Computed values

Compound, Space group, System, Theory, Remark, Result
clean (0001) surface of ruthenium, -, "C atom (bonded to H and 2 C, and to Ru of the surface; C-C 1.44 to 1.46 Å, C-surface Ru 2.24 Å) of intact adsorbed Ru(acac)3, adsorbed at a surface density of 0.63 × 10¹⁴ per cm²", r2SCAN ΔSCF on r2SCAN+rVV10 geometries, "not checked against measurements; partly dissociated, with a bond stretched by over 18%", "C 1s BE shift from C with 4 bonded H neighbors in CH4 vapor (WF of the adsorbate-free surface added) -1.56 eV; C 1s binding-energy shift excluding final-state relaxation, with the pre-adsorption surface work function added (reference: C bonded to 4 H in gas-phase CH4) 2.63 eV; final-state (FS) term of the C 1s CLS (ref. C bound to 4 H in CH4 gas, adsorbate-free surface WF added) -4.19 eV"
(101) surface of α-cristobalite SiO2 with a single-silanol density of 4.9 nm⁻², -, "C atom (in C5H12CuNO; bonded to 3 H and C) of the adsorbed product of the step O-H* + Cu(dmap)2 → O-Cu(dmap)* + Hdmap (dmap = 1-dimethylamino-2-propoxo), adsorbed at a surface density of 0.61 × 10¹⁴ per cm²", PBEsol ΔSCF on r2SCAN+rVV10 geometries, not checked against measurements; the product may have lower forms, XPS chemical shift of C 1s vs. C bonded to 4 H in CH4(g) 0.09 eV
clean m-HfO2(001), -, "C atom (in C4F4; bonded to 2 C, and to Hf of the surface) of reacted hexafluorobutadiene (split into C4F4 (on Hf and O) and 2 × F (on Hf)), adsorbed at a surface density of 0.95 × 10¹⁴ per cm²", r2SCAN ΔSCF on r2SCAN+rVV10 geometries, "not checked against measurements; the surface is metastable, as it has a lower form; other products may be lower; less sure, as electrons probably drifted into a level that the hole pulls down", shift in C 1s binding energy relative to the C with 2 C and F neighbours in gaseous C4F6 -4.12 eV; final-state (screening) part of the C 1s shift (relative to C bonded to 2 C and F in gaseous C4F6) -2.19 eV
"OH/H-terminated Si(100)-(2×1) (one of each per dimer, all OH on the same side of the dimer row)", -, "C atom (in CH2O; bonded to 2 H and O, and to Si of the surface) of reacted HCHO (inserted into a surface Si-Si bond), adsorbed at a surface density of 0.85 × 10¹⁴ per cm²", r2SCAN ΔSCF on r2SCAN+rVV10 geometries, "not checked against measurements; the surface is metastable, as it has a lower form; other products may be lower", ΔEB(C 1s) relative to gaseous HCHO (reference C bound to 2 H and O) -4.45 eV; carbon 1s initial-state core-level shift relative to C bonded to 2 H and O in gaseous HCHO -1.18 eV; final-state part of the C 1s binding-energy shift vs. C bonded to 2 H and O in gas-phase HCHO -3.27 eV
0.25 ML O(fcc)/Ir(111)-(2×2), -, "C atom (bonded to 3 H and N; C-N 1.38 Å; one of 3 alike) of intact adsorbed Al(NMe2)3, adsorbed at a surface density of 0.98 × 10¹⁴ per cm²", RPBE ΔSCF on r2SCAN+rVV10 geometries, not checked against measurements, "core-level C 1s binding-energy shift (relative to C bonded to 3 H and N in gaseous Al(NMe2)3, after adding the adsorbate-free surface's work function) -0.79 eV"
wurtzite AlN, P63mc, "C on N's site next to Zr on Al's site, charge 0, atom: C with 3 Al at 1.92 Å and 1 Zr at 2.04 Å, part of the defect", PBEsol ΔSCF on r2SCAN geometries, such values missed their lab check, ΔEB(C 1s) relative to C_N (q = -1) 0.96 eV
distorted form of the adsorbate-free c-TaN(100) surface, -, "C atom (in C3H9Si; bonded to 3 H and Si; one of 3 alike) of reacted SiMe3(OMe) (split into C3H9Si (on N) and CH3O (on Ta)), adsorbed at a surface density of 0.65 × 10¹⁴ per cm²", RPBE ΔSCF on r2SCAN+rVV10 geometries, "not checked against measurements; the thin slab distorts; the surface is metastable, as it has a lower form; the slab is probably too thin, so it may be 0.4 eV off; other products may be lower", "core-level C 1s binding-energy shift (relative to C bonded to 3 H and Si in gaseous SiMe3(OMe), after adding the adsorbate-free surface's work function) -1.54 eV"
"bare, unpassivated (001) surface of the C54 polymorph of TiSi2", -, "C atom (bonded to H and C, and to Si and Ti of the surface; one of 2 alike) of intact adsorbed C2H2, adsorbed at a surface density of 0.64 × 10¹⁴ per cm²", RPBE ΔSCF on r2SCAN+rVV10 geometries, "not checked against measurements; the thin slab distorts; the surface is metastable, as it has a lower form", "C 1s CLS (ref. C bonded to H and C in gaseous C2H2, work function of the adsorbate-free surface added) -4.55 eV"
"zinc-blende ZnS(110) with as many H2S as top-layer Zn, one in three dissociated to SH and H", -, "C atom (in C6H18HfN3; bonded to 3 H and N; one of 6 alike) of the adsorbed product of the step S-H* + Hf(NMe2)4 → S-Hf(NMe2)3* + HNMe2, adsorbed at a surface density of 0.82 × 10¹⁴ per cm²", PBEsol ΔSCF on r2SCAN+rVV10 geometries, "not checked against measurements; the surface is metastable, as it has a lower form; the product may have lower forms", "C 1s CLS referenced to C bonded to 3 H and N in free Hf(NMe2)4, average of 8 like atoms -0.69 eV"
clean β-Ga2O3(010) slab, -, "C atom (bonded to 2 H, C and S) of intact adsorbed EtSH, adsorbed at a surface density of 0.73 × 10¹⁴ per cm²", PBEsol ΔSCF on r2SCAN+rVV10 geometries, "not checked against measurements; the surface is metastable, as it has a lower form; at best metastable, as a reacted form is lower", "C 1s binding energy shift referenced to C bonded to 2 H, C and S in gaseous ethanethiol 0.08 eV"
clean (110) surface of tantalum, -, "C atom (in C3H9Si; bonded to 3 H and Si) of the adsorbed product of the step SiHMe3 → SiMe3* + H*, adsorbed at a surface density of 0.81 × 10¹⁴ per cm²", r2SCAN ΔSCF on r2SCAN+rVV10 geometries, not checked against measurements; the product may have lower forms, "core-level C 1s binding-energy shift (relative to C bonded to 3 H and Si in gaseous SiHMe3, after adding the adsorbate-free surface's work function) -1.21 eV; initial-state part of the C 1s shift (relative to C bonded to 3 H and Si in gaseous SiHMe3, after adding the adsorbate-free surface's work function) 1.11 eV; final-state (screening) part of the C 1s shift (relative to C bonded to 3 H and Si in gaseous SiHMe3, after adding the adsorbate-free surface's work function) -2.32 eV"
hydroxylated anatase TiO2(001) surface (4.7 terminal OH/nm²), -, "C atom (in C4H13N2Si; bonded to 3 H and N; 4.1 Å above the adsorbate-free surface's top heavy atom; one of 3 alike) of the adsorbed product of the step O-H* + SiH(NMe2)3 → O-SiH(NMe2)2* + HNMe2, adsorbed at a surface density of 0.78 × 10¹⁴ per cm²", HSE06 ΔSCF on r2SCAN+rVV10 geometries, not checked against measurements; the real surface's full reconstruction is left out; the product may have lower forms, chemical shift ΔEb of the C 1s core level relative to C with 3 H and one N as bonded neighbours in an isolated HSi(NMe2)3 molecule 0.32 eV